Calculated properties

ordered Mg₀.₂₅Hg₀.₂₅Cd₀.₅Te (space group I4̄); HSE06; theoretical energy gap 1.6 eV
cobalt monoboride (space group Pnma), Mn incorporated on the Co sublattice (Mn_{Co}), 1-in-16 replacement; PET-OMat-S (machine-learned potential); substitution energy E_sub 0.0 eV
dipalladium silicide (space group P31m), Zn incorporated on the Pd sublattice (Zn_{Pd}) (4-fold site), 1-in-18 replacement; PET-OMat-S (machine-learned potential); substitution energy E_sub 1.3 eV
Hg4ZnSe5 (space group R3m), (11-20) surface, 8.5 Å film; LAK; conduction band minimum below the vacuum level 4.5 eV